Computed values

Compound & Space group & Case & Theory & Remark & Result \\
\hline
polar orthorhombic hafnium oxide & Pca2₁ & nickel interstitial (Niᵢ), at the global minimum of its migration energy profile & DFT-PBEsol & the supercell may bias an open shell's anisotropy; not checked against measurements & lowest principal value of the elastic dipole (positive if it expands the crystal) (charge +2, Fermi level at the valence band top) 9.1 eV; middle principal value of the elastic dipole (positive if it expands the crystal) (charge +2, Fermi level at the valence band top) 11.1 eV; highest principal value of the elastic dipole (positive if it expands the crystal) (charge +2, Fermi level at the valence band top) 20.6 eV \\
reaction SiI3N(C(CH3)(NCH3))(CH3)* → SiI2N(C(CH3)(NCH3))(CH3)* + I* on Sc/Si-terminated ScSi(010) (axes c < a < b) & - & - & harmonic transition-state theory on optB88-vdW//rev-vdW-DF2 & the same calculation in rev-vdW-DF2 missed its lab check on barriers; the program warned about an electronic state; it probably has a faster way to split; no saddle, as the path falls straight to the products; a reactant or product has no intact minimum; further bonds break past the saddle & log10 of the backward rate constant in s⁻¹ (300 °C, per site at unit coverages) -9.3 \\
the gas-phase dissociation Mo(tBu)F5 → Mo(tBu)F4 + F & - & - & r2SCAN-D4//ωB97X-D3(BJ) & not checked against measurements & bond dissociation energy at 0 K 3.75 eV \\
substrate-free 1L h-BN with one adsorbed Bi atom & - & - & r2SCAN+rVV10 & not checked against measurements & formation energy when neutral (from solid Bi) 2.36 eV \\
polar orthorhombic (Pca21) ZrO2 with Co on 6.25% of the cation sites and compensating vacancies on 3.12% of the O sites & - & stress-free, one quasi-random Zr30Co2O62 cell, uniform polarization reversal with the polar and spacer layers swapping roles & HSE06 on r2SCAN+rVV10 geometries & - & calculated band gap (at the transition state) 4.22 eV \\
SiHCl3 adsorbed on bare amorphous InGaZnO4 & - & coverage 0.86 per nm², intact & HSE06-D3//r2SCAN+rVV10 & not checked against measurements; partly dissociated, with a bond stretched by over 18%; one small patch, and a learned potential made the glass; at best metastable, as a reacted form is lower in r2SCAN+rVV10 & adsorption energy (negative if bound) -1.46 eV \\
gas-phase reaction Ru(hfac)3 + H2O → Ru(OH)(hfac)2 + Hhfac & - & hfac: hexafluoroacetylacetonato & ωB97M(2)//PBE0-D3(BJ) & not checked against measurements & reaction enthalpy at 298 K 160.7 kJ/mol \\
Ru & P63/mmc & adsorbed atomic C on the (0001) surface, unreconstructed, with the A step (close-packed, with a square microfacet), on the vicinal (01-19) surface with terraces 10.5 Å wide on average, between A and B steps in turn, one C per 8.1 Å of step & RPBE on rescaled PBEsol geometries & not checked against measurements; the binding is too near zero to tell its sign & binding energy to the step (from its best terrace site to its best step site, positive if it gathers at steps) 0.03 eV; change in the step energy per length (on moving the C from the terrace to the step) -4 meV/Å; log10 of the ratio of its best step site's occupancy to its best terrace site's (dilute Boltzmann estimate at 25 °C) 0.6; log10 of the ratio of its best step site's occupancy to its best terrace site's (dilute Boltzmann estimate at 200 °C) 0.4; log10 of the ratio of its best step site's occupancy to its best terrace site's (dilute Boltzmann estimate at 400 °C) 0.2 \\
amorphous Ga2O3 & - & O atom (bonded to 3 Ga at 1.81 to 1.91 Å), defect-free, quenched sample 3 & HSE06 on r2SCAN geometries & such values missed their lab check; a learned potential made the glass & quadrupole coupling C_Q of ¹⁷O 6.18 MHz \\
a-Al₂O₃ functionalized with OH at 7.2 groups/nm² & - & surface O atom (bonded to H and Al, and to In of the adsorbate; 0.1 Å below the adsorbate-free surface's top heavy atom) beside reacted InMe3 (split into C2H6In (on O) and CH3 (on Al)), 0.90 nm⁻² coverage & HSE06 ΔSCF on r2SCAN+rVV10 geometries & its lab check passed, but had no case like this; one small patch, and a learned potential made the glass; the surface is metastable, as it has a lower form; other products may be lower & core-level O 1s binding energy (from the vacuum level of the adsorbate-free surface, calibrated to one measured line) 537.42 eV; core-level O 1s binding-energy shift (relative to the substrate's own line) 1.43 eV \\
2×1-reconstructed clean Ge(001) surface at −3.0% biaxial in-plane strain & - & reaction GeH4(g) → GeH3* + H* (dissociative adsorption) at the two atoms of one dimer (bare Ge and bare Ge), A = 2.41 nm² per surface cell & r2SCAN+rVV10 & - & length of the new Ge-Ge bond in the product 2.41 Å; length of the new H-Ge bond in the product 1.54 Å \\
adsorbate-free W(110) surface & - & ordered monolayer of the phosphonic acid C18H39O3P (R-PO(OH)2 → RPO3* + H2, R = octadecyl) & r2SCAN+rVV10 on rev-vdW-DF2 geometries & this kind of calculation missed its lab check & packing density with the lowest energy per molecule (out of 3.54, 4.04 and 4.72) 4.72 molecules/nm² \\
gaseous SbO2Cl⁺ & - & doublet, cation of: chlorodioxoantimony & ωB97X-D3(BJ) & - & harmonic wavenumber (mode 1 of 6 in ascending order) 139 cm-1; harmonic wavenumber (mode 2 of 6 in ascending order) 142 cm-1; harmonic wavenumber (mode 3 of 6 in ascending order) 164 cm-1; harmonic wavenumber (mode 4 of 6 in ascending order) 461 cm-1; harmonic wavenumber (mode 5 of 6 in ascending order) 688 cm-1; harmonic wavenumber (mode 6 of 6 in ascending order) 930 cm-1 \\
reaction of adsorbed cyclo[CCCCHCH(O)CH] with adsorbed O to adsorbed cyclo[CCCCCH(O)CH] and OH on Mo(110) & - & - & rev-vdW-DF2 & this method missed its lab check & activation barrier from the separately adsorbed reactants 1.71 eV \\
β-Si3N4(0001) with 6.0 OH and 6.0 NH per nm² & - & etch step (*N)2(*NH)SiF + HF(g) → (*N)2SiF2···*NH2 (HF adding across the Si-N back bond (to *NH)), 1.50 nm² cell & r2SCAN+rVV10 & this method missed its lab check on barriers; the surface is metastable, as it has a lower form & activation barrier (from the adsorbed state) 1.13 eV; transition-state energy (relative to the separated reactants) 0.65 eV; reverse barrier 0.41 eV \\
layered hexagonal Al₀.₆₇Sc₀.₃₃N doped with 8.33 cat% B, held flat & - & relaxed lattice parameters and positions (zero stress), one Al₂₈Sc₁₆B₄N₄₈ SQS, no configurational averaging & DFT-PBEsol & not checked against measurements & lattice constant a 3.368 Å; lattice constant c 4.387 Å \\